{"formula": "In₃Ga₅Se₄S₄", "sg": "P3m1, no. 156", "case": "Bi_Se center (site 4 of 4), substituted fraction x = 1/12", "xc": "r2SCAN+D3(BJ)", "remark": "doubtful", "calculated largest Eg near the Fermi energy [eV]": 0.482}
{"formula": "Mg₂CdZnO₄", "sg": "Pm, no. 6", "case": "neutral V_Cd center (site 2 of 2), calculated in a cell of 32 atoms", "xc": "HISS", "calculated largest Eg near the Fermi energy [eV]": 1.449, "calculated energy gap between occupied and unoccupied states [eV]": 0.866, "total spin magnetic moment of the cell [μB]": 2, "max. atomic spin moment ms [μB]": 0.733}
{"formula": "vanadium diselenide", "case": "I_Se center in a sheet, substituted fraction x = 1/24", "xc": "HISS", "calculated largest Eg near the Fermi energy [eV]": 1.152, "calculated energy gap between occupied and unoccupied states [eV]": 1.152, "total spin magnetic moment of the cell [μB]": 13, "max. atomic spin moment ms [μB]": 1.590}
{"formula": "Sc₄HfTiO₁₀", "sg": "Cm, no. 8", "xc": "WC", "calculated largest Eg near the Fermi energy [eV]": 3.320, "calculated energy gap between occupied and unoccupied states [eV]": 3.320}
{"formula": "AgHg₂BS₄", "sg": "Pmn2₁, no. 31", "case": "Cl_S center (site 3 of 3), substituted fraction x = 1/16", "xc": "HSE06 hybrid DFT", "calculated largest Eg near the Fermi energy [eV]": 1.552, "calculated energy gap between occupied and unoccupied states [eV]": 0.000}
{"formula": "Ge₂N₂O", "sg": "Cmc2₁, no. 36", "case": "Pb_Ge center, substituted fraction x = 1/12", "xc": "HSE06 hybrid DFT", "calculated largest Eg near the Fermi energy [eV]": 3.594, "calculated energy gap between occupied and unoccupied states [eV]": 3.594}
{"formula": "GaI2", "sg": "Cm", "case": "Br substituting for I (site 3 of 3), 1 in 16", "xc": "B1WC", "calculated largest Eg near the Fermi energy [eV]": 3.196, "calculated energy gap between occupied and unoccupied states [eV]": 3.196}
{"formula": "Mg2Cd2ZnTe5", "sg": "I-4m2", "xc": "HSE06 hybrid DFT", "calculated largest Eg near the Fermi energy [eV]": 2.159, "calculated energy gap between occupied and unoccupied states [eV]": 2.159}
{"formula": "Hf₂N₂O", "sg": "I4/mmm, no. 139", "case": "Se_N center, substituted fraction x = 1/10", "xc": "r2SCAN meta-GGA", "calculated largest Eg near the Fermi energy [eV]": 2.085, "calculated energy gap between occupied and unoccupied states [eV]": 0.000}
{"formula": "Al2S3", "sg": "I41md", "case": "neutral Al vacancy, 40-atom cell", "expt.": "undoped Al2S3 (P61): band gap 4.1 eV", "xc": "HSE06 hybrid DFT", "calculated largest Eg near the Fermi energy [eV]": 1.831, "calculated energy gap between occupied and unoccupied states [eV]": 1.831, "total spin magnetic moment of the cell [μB]": 1, "max. atomic spin moment ms [μB]": 0.338}
{"formula": "W₃MoS₄Te₄", "case": "Cl_S center (site 2 of 2) in a sheet, substituted fraction x = 1/12", "xc": "r2SCAN meta-GGA", "calculated largest Eg near the Fermi energy [eV]": 1.151, "calculated energy gap between occupied and unoccupied states [eV]": 0.000}
{"formula": "chalcopyrite CuBSe₂", "sg": "I4̄2d, no. 122", "case": "Te_Cu center, substituted fraction x = 1/10", "xc": "r2SCAN0", "remark": "doubtful", "calculated largest Eg near the Fermi energy [eV]": 1.836}
{"formula": "InGa4Al3As8", "sg": "Pm", "xc": "HSE06 hybrid DFT", "calculated largest Eg near the Fermi energy [eV]": 1.481, "calculated energy gap between occupied and unoccupied states [eV]": 1.481}
{"formula": "alpha-GeSe", "sg": "Pnma", "expt.": "band gap 1.1 eV (orthorhombic, indirect)", "xc": "HSE06 hybrid DFT", "calculated largest Eg near the Fermi energy [eV]": 1.372, "calculated energy gap between occupied and unoccupied states [eV]": 1.372}
{"formula": "BaBF₅", "sg": "Pmn2₁, no. 31", "case": "Si_B center, substituted fraction x = 1/4", "xc": "GW (G0W0 from r2SCAN)", "remark": "doubtful", "calculated largest Eg near the Fermi energy [eV]": 5.341}
{"formula": "α-calcium fluoride", "case": "Nb_Ca center, substituted fraction x = 1/8", "expt.": "undoped CaF2 (Fm-3m): band gap 12.1 eV (bulk)", "xc": "HSE06 hybrid DFT", "calculated largest Eg near the Fermi energy [eV]": 6.652, "calculated energy gap between occupied and unoccupied states [eV]": 1.260, "total spin magnetic moment of the cell [μB]": 1, "max. atomic spin moment ms [μB]": 0.789}